First-principles data

RPBE predicts that Ga diffusion in the fcc Al matrix, away from grain boundaries (remark: the same calculation in r2SCAN missed its lab check) has a migration energy of the Ga–vacancy pair on Al sites of 0.61 eV.